Compound  System  Theory  Remark  Result
amorphous Al2O3 with 7.2 OH per nm²  reaction nPrCOOH → C4H7O2* + H* (nPrCOOH = butanoic acid), 1.11 nm² cell  r2SCAN+rVV10  one patch of a glass that a learned potential made; the slab has a lower form  H–O separation at the saddle point for the bond that forms 1.24 Å; dTS(O–H) of the bond cleaved in the reaction 1.19 Å; lower bound on the imaginary frequency of the transition state 320 cm-1
methylated a-SiO2 representing SiOCH, with surface densities of 2.8 nm⁻² for Si-CH3 and 1.4 nm⁻² for OH  reaction phenol → OPh* + H* (by O-H scission, opening one of the surface's Si-O bonds), 1.45 nm² surface unit cell  r2SCAN+rVV10  one patch of a glass that a learned potential made; the slab may have a lower form  H–O separation at the saddle point for the bond that forms 1.21 Å; O–Si separation at the saddle point for the bond that forms 1.83 Å; dTS(O–H) of the bond cleaved in the reaction 1.21 Å; dTS(O–Si) of the bond cleaved in the reaction 1.85 Å; lower bound on the imaginary frequency of the transition state 970 cm-1; zero-point correction to the TS energy referenced to the separated reactants -0.08 eV
hydroxylated rutile-SnO2(110) carrying 4.7 terminal OH nm⁻² and 4.7 bridging OH nm⁻²  reaction OH* + CF3COOH → O2CCF3* + H2O (surface group's replacement), surface cell area 1.29 nm²  r2SCAN+rVV10  sensitive to the slab's thickness  TS distance between the H and O atoms that become bonded 1.03 Å; TS distance between the Sn and O atoms that become bonded 2.57 Å; d(O–H) at the TS (bond cleaved) 1.53 Å; d(Sn–O) at the TS (bond cleaved) 2.38 Å; lower bound on the imaginary frequency of the transition state 83 cm-1
a-Ta2O5 with a surface OH coverage of 4.7 per nm²  reaction O-H* + HfCp(OMe)3 → O-Hf(C5H5)(OMe)2* + MeOH (HfCp(OMe)3 = (cyclopentadienyl)trimethoxohafnium), 1.27 nm² surface unit cell  r2SCAN+rVV10  one patch of a glass that a learned potential made; the slab has a lower form  H–O separation at the saddle point for the bond that forms 1.23 Å; Hf–O separation at the saddle point for the bond that forms 2.16 Å; dTS(O–H) of the bond cleaved in the reaction 1.18 Å; dTS(Hf–O) of the bond cleaved in the reaction 2.10 Å; lower bound on the imaginary frequency of the transition state 897 cm-1
hydroxylated monoclinic ZrO2(-111) facet bearing 4.5 bridging OH groups per square nanometer  reaction C4H9O2* + H2 → C4H10O2 + H* at a full inhibitor layer of butanal (bound by butanal + H* → C4H9O*; 3.0 per nm²), 1.33 nm² surface unit cell  r2SCAN+rVV10  the reference surface relaxed to a lower form  H–O separation at the saddle point for the bond that forms 1.15 Å; H–Zr separation at the saddle point for the bond that forms 2.03 Å; transition-state distance of the cleaved H-H bond 1.07 Å; shorter of the two scissile oxygen–zirconium bond distances at the transition state 2.34 Å; longer of the two scissile O–Zr bond lengths in the TS geometry 2.83 Å; lower bound on the imaginary frequency of the transition state 158 cm-1
Cu2O(100) with bridging OH at an areal density of 5.6/nm², standing in for copper's native oxide  reaction O-H* + RuO4 → O-RuO3(OH)*, 1.43 nm² surface unit cell  r2SCAN+rVV10  a structure isn't fully relaxed  H–O separation at the saddle point for the bond that forms 0.97 Å; Ru–O separation at the saddle point for the bond that forms 2.76 Å; dTS(O–H) of the bond cleaved in the reaction 2.43 Å; lower bound on the imaginary frequency of the transition state 155 cm-1; zero-point correction to the TS energy referenced to the separated reactants -0.03 eV
bare copper(111)  reaction C11H19O2* + H2O → Hthd + OH* at a full inhibitor layer of 2,2,6,6-tetramethyl-3,5-heptanedione (enol) (bound by Hthd → C11H19O2* + ½ H2; 1.3 per nm²), 1.48 nm² surface unit cell  r2SCAN+rVV10  -  H–O separation at the saddle point for the bond that forms 1.17 Å; dTS(O–H) of the bond cleaved in the reaction 1.23 Å; smallest of the 5 scissile oxygen–copper bond distances at the transition state 2.01 Å; longest of the 5 scissile O–Cu bond lengths in the TS geometry 3.47 Å; lower bound on the imaginary frequency of the transition state 386 cm-1; zero-point correction to the TS energy referenced to the separated reactants 0.00 eV
amorphous Si3N4 with 4.3 NH2 and 4.3 NH per 100 Å² of surface  reaction C4H7O2* + H2 → nPrCOOH + H* at a full inhibitor layer of butanoic acid (bound by nPrCOOH + NH2* → C4H7O2* + NH3; 4.3 per nm²), 1.16 nm² surface unit cell  r2SCAN+rVV10  one patch of a glass that a learned potential made; the slab has a lower form  H–O separation at the saddle point for the bond that forms 1.27 Å; H–Si separation at the saddle point for the bond that forms 1.74 Å; transition-state distance of the cleaved H-H bond 0.96 Å; dTS(O–Si) of the bond cleaved in the reaction 1.80 Å; lower bound on the imaginary frequency of the transition state 840 cm-1; zero-point correction to the TS energy referenced to the separated reactants 0.13 eV
hydroxylated β-Ga2O3(010) surface (5.8 terminal OH nm⁻², 5.8 bridging OH nm⁻²)  reaction OH* + EtSH → SEt* + H2O (surface group's replacement), surface cell area 1.37 nm²  r2SCAN+rVV10  -  TS distance between the H and O atoms that become bonded 1.31 Å; TS distance between the Ga and S atoms that become bonded 2.52 Å; d(S–H) at the TS (bond cleaved) 1.58 Å; d(Ga–O) at the TS (bond cleaved) 2.02 Å; lower bound on the imaginary frequency of the transition state 877 cm-1
(2×1)-O/Mo(110) with 1/2 ML of O at 3-fold sites  reaction MeOH → OMe* + H* (dissociative adsorption), surface cell area 1.12 nm²  r2SCAN+rVV10  -  d(H–O) at the TS (bond cleaved) 1.23 Å; lower bound on the imaginary frequency of the transition state 822 cm-1
amorphous WO3 with 4.1 × 10¹⁴ OH/cm² (model of W native oxide)  reaction C2H3O2* + H2O → AcOH + OH* at a full inhibitor layer of acetic acid (bound by AcOH + OH* → C2H3O2* + H2O; 3.4 per nm²), 1.46 nm² surface unit cell  r2SCAN+rVV10  one patch of a glass that a learned potential made  H–O separation at the saddle point for the bond that forms 1.40 Å; O–W separation at the saddle point for the bond that forms 2.05 Å; dTS(O–H) of the bond cleaved in the reaction 1.05 Å; dTS(O–W) of the bond cleaved in the reaction 2.66 Å; lower bound on the imaginary frequency of the transition state 196 cm-1; zero-point correction to the TS energy referenced to the separated reactants 0.08 eV
a-HfO2 with a surface OH coverage of 6.7 per nm²  reaction C3H9OSi* + H* → C3H10OSi at a full inhibitor layer of (diethylamino)trimethylsilane (bound by SiMe3(NEt2) + H* → SiC3H9* + C4H11N; 2.5 per nm²), 1.19 nm² surface unit cell  r2SCAN+rVV10  one patch of a glass that a learned potential made  H–O separation at the saddle point for the bond that forms 1.18 Å; dTS(O–H) of the bond cleaved in the reaction 1.26 Å; dTS(O–Hf) of the bond cleaved in the reaction 2.36 Å; lower bound on the imaginary frequency of the transition state 721 cm-1; ZPE correction to the barrier -0.11 eV
bare W(110)  reaction C2H3O2* + NH3 → AcOH + NH2* at a full inhibitor layer of acetic acid (bound by AcOH → C2H3O2* + ½ H2; 7.4 per nm²), 1.48 nm² cell  r2SCAN+rVV10  -  H–O separation at the saddle point for the bond that forms 0.98 Å; dTS(N–H) of the bond cleaved in the reaction 2.29 Å; shorter of the two scissile oxygen–tungsten bond distances at the transition state 2.10 Å; longer of the two scissile O–W bond lengths in the TS geometry 4.44 Å; lower bound on the imaginary frequency of the transition state 309 cm-1; zero-point correction to the TS energy referenced to the separated reactants 0.07 eV
amorphous TiO2 with 4.1 OH per nm²  reaction C3H9OSi* + H2O → C3H10OSi + OH* at a full inhibitor layer of (dimethylamino)trimethylsilane (bound by SiMe3(NMe2) + H* → SiC3H9* + C2H7N; 3.4 per nm²), 1.46 nm² cell  r2SCAN+rVV10  one patch of a glass that a learned potential made  H–O separation at the saddle point for the bond that forms 1.13 Å; O–Ti separation at the saddle point for the bond that forms 2.07 Å; dTS(O–H) of the bond cleaved in the reaction 1.27 Å; dTS(O–Ti) of the bond cleaved in the reaction 2.06 Å; lower bound on the imaginary frequency of the transition state 585 cm-1; zero-point correction to the TS energy referenced to the separated reactants -0.01 eV
AlN(0001), with NH2 on three in four of the top Al atoms and NH3 on the rest  reaction N-H* + Hf(OiPr)4 → N-Hf(OiPr)3* + iPrOH (Hf(OiPr)4 = tetraisopropoxohafnium), 1.00 nm² cell  r2SCAN+rVV10  crowded by its periodic images; the polar slab has an unscreened field  H–O separation at the saddle point for the bond that forms 1.01 Å; Hf–N separation at the saddle point for the bond that forms 2.84 Å; dTS(N–H) of the bond cleaved in the reaction 1.60 Å; dTS(Hf–O) of the bond cleaved in the reaction 2.30 Å; lower bound on the imaginary frequency of the transition state 45 cm-1; zero-point correction to the TS energy referenced to the separated reactants 0.02 eV